fcc Rh Σ3(112)[1-10] symmetric tilt GB with H solute, interstitial, 2.83 solute atoms per nm² | r2SCAN | minimum H-Rh distance 1.83 angstrom | Bader partial charge on the H solute -0.12 e | expansion normal to the boundary relative to the clean boundary 0.05 angstrom